Formula & Symmetry & experimental value & Theory & Remark & Formation energy per atom [eV per atom] \\
\hline
AlGaN$_3$Sc & P3m1 & - & PET-OMat-S+D3(BJ) (machine-learned potential) & - & -1.19 \\
LiInSe$_2$ (lithium indium diselenide) & R$\bar{3}$m & - & LDA & doubtful: it includes the strain energy of another functional's geometry & -0.82 \\
AgCuIn$_3$ & P3m1 & - & SevenNet-l3i5 (machine-learned potential) & - & 0.03 \\
Cu$_2$NiPt & I4/mmm & - & r2SCAN & - & -0.06 \\
AgCu$_2$Ru & P3m1 & - & PBE & - & 0.28 \\
CaP$_2$Zn$_2$ & P$\bar{3}$m1 & - & PBEsol & - & -0.71 \\
AgMo & Pmma & - & PBE & - & 0.51 \\
NbRuRhAl & P4mm & - & PBEsol & - & -0.62 \\
Mg6Sb3As & Cm & - & PBEsol & - & -0.42 \\
Pd$_3$Rh & Pm$\bar{3}$m & - & MACE-MPA-0 (machine-learned potential) & - & 0.07 \\
LiN$_3$ (lithium azide) & R$\bar{3}$m & LiN3 (C2/m): formation enthalpy = 2.6 kcal/mol (298 K) & SevenNet-l3i5+D3(BJ) (machine-learned potential) & - & -0.27 \\
Al$_3$Ir & P6$_3$/mmc & - & MS2 & doubtful: it includes the strain energy of another functional's geometry & -0.62 \\
SrMgSi & P-6m2 & - & PET-MAD-S 1.6 (machine-learned potential) & - & -0.34 \\
N$_2$Ti$_2$VZr & Amm2 & - & PBEsol & - & -1.28 \\
CN$_2$Zr$_3$ & P$\bar{3}$m1 & - & PBEsol+SOC & - & -1.63 \\
HfNRu & P3m1 & - & MACE-MPA-0 (machine-learned potential) & - & -0.60 \\